Computed values

Formula	Space group	Method	Highest long-lived on-site d-electron moment in the paramagnetic (PM) phase [μB]	Maximum instantaneous local moment of a d shell [μB]	Mass enhancement m*/m
NiSb2Sn	P3m1	PBEsol+DMFT	0.093	0.983	1.228